Calculated properties

[r²SCAN] CsC2N5 (C2/c), sodium in an interstitial position (Na(i)) (remark: for that concentration alone): binding energy of one added Na atom = -0.24 eV
[r²SCAN, against HSE06's band edges] Lu2Ge2O7 (C2/m), lutetium-on-germanium antisite defect (Lu(Ge)): defect's acceptor level, above the valence-band top = 1.62 eV, defect's deepest level, from the nearer band edge = 1.62 eV
[r²SCAN] Hf4BN2 (C2/m), (001) surface: surface energy = 2.0 J/m2
[r²SCAN] Y3FeAl3Si2 (P-62m): largest atomic moment = 2.17 μB, magnetisation = 0.00 T, size of the spin polarisation at Fermi level = 0.00 %, lead of parallel spins over the best other order = -225 meV per magnetic atom
[r²SCAN+U] MgVO3 (P-1), (112) surface: adsorption energy of H on an anion = -0.36 eV
[HSE] Sc2GeO5 (C2/c): calculated least direct gap = 6.12 eV, density = 4.03 g/cm³, energy above competing phases = 49 meV/atom
[r²SCAN] Nb3MoRu (Cmcm): density = 9.53 g/cm³, energy above competing phases = -11 meV/atom, cohesive energy = 6.50 eV/atom, states at Fermi level = 0.43 per eV per atom
[r²SCAN] MgCN2 (R-3m): volume = 11 Å³/atom
[the study of a defect in DD-RSH-CAM (with r²SCAN+rVV10's lattice and size correction)] S8O (Pca21), interstitial H: defect's acceptor level by DD-RSH-CAM, above the valence-band top = 2.89 eV, defect's deepest level by DD-RSH-CAM, from the nearer band edge = 2.22 eV, interstitial hydrogen's donor level below the conduction-band bottom, by DD-RSH-CAM = 2.23 eV, formation energy of interstitial H⁺ at the valence-band top, from H2 gas, by DD-RSH-CAM = -0.86 eV
[r²SCAN] LaZr5N4 (11-2) (C2/m): work function = 2.8 eV
[r²SCAN+rVV10] TlBiF4 (P21/m): volume = 16 Å³/atom
[r²SCAN] CaZrMn4Si4 (P4/mmm): energy of formation = -0.5 eV/atom
[HSE] Cs2ThTe3 (C2/m): calculated least direct gap = 2.79 eV
[r²SCAN+U+rVV10] Na2Ni3O5 (P-1): volume = 9 Å³/atom
[r²SCAN] Ho6WO12 (R-3): shear modulus = 76 GPa, Young's modulus = 198 GPa
[r²SCAN] SrLuCuS3 (Cmcm): density = 5.54 g/cm³, energy above competing phases = -46 meV/atom, cohesive energy = 5.05 eV/atom
[r²SCAN] MnSiO3 (C2/c): mean surface energy of the equilibrium shape = 0.945 J/m², share of the equilibrium shape on its main form of face = 49 %, flatness of the equilibrium shape = 1.21, elongation of the equilibrium shape = 1.25, sphericity of the equilibrium shape = 0.88, formation energy of a 5 nm particle = -2.507 eV per atom
[a fit to the RPA's screening (on r²SCAN's bands)] Ga3AlSe4 (P63mc): inverse range of the screening = 1.19 Å⁻¹
[r²SCANh] Ag8BiCd16Al7S32 (I-42m): volume = 24 Å³/atom
[r²SCAN] La2SiO4(CN2) (P21/c): bulk modulus = 95 GPa
[r²SCAN] YPt2Zn3 (11-21) (P6/mmm): surface energy = 1.4 J/m2
[r²SCAN+rVV10] Sc7Ge2Te2 (Imm2): bulk modulus = 79 GPa
[r²SCAN] Li2GeF6 (P42/mnm): mean energy of the longitudinal polar phonons = 69 meV
[GGA-PBEsol] CaPd2Ag (112) (I4/mmm): work function = 3.6 eV
[r²SCAN] HoPtIn (P-62m): volume = 21 Å³/atom
[the study of a defect (r²SCAN, against HSE06's band edges)] AgCuHgSiSe4 (I-4), bismuth on the silicon site (Bi(Si)): defect's formation energy in mid-gap, under the growth that favours it = 1.28 eV
[r²SCAN] HfTi7N8 (100) (Fm-3m): surface energy = 1.5 J/m2
[r²SCANh] Ag8BiZn16Ga7S32 (I-42m): density = 4.51 g/cm³, energy above competing phases = 30 meV/atom
[r²SCAN] Rh2SnAs (101) (Pmn21): surface energy = 1.3 J/m2
[r²SCAN+rVV10] Ag2BiCuSe4 (I-42m): shear modulus = 8 GPa, Young's modulus = 22 GPa
[r²SCAN] MgRu2O6 (P-31m): bulk modulus = 127 GPa
[r²SCAN] Zr5O2N5 (C2/m), hydrogen in an interstitial position (H(i)): binding energy of one added H atom = -0.57 eV, volume that one added H atom takes up = 2.2 Å³, change of the cell's net moment with one H atom added = 0.00 μB